First-principles data

r²SCAN on r²SCAN+rVV10 geometries run on α-quartz SiO2(10-10) with 7.6 vicinal silanols per nm², adsorbed product of the step O-H* + SiMe3(NMe2) → O-SiMe3* + HNMe2, coverage 0.76 per nm² (remark: the product may have lower forms) finished: vacuum level with the adsorbate relative to that of the adsorbate-free surface = -0.33 eV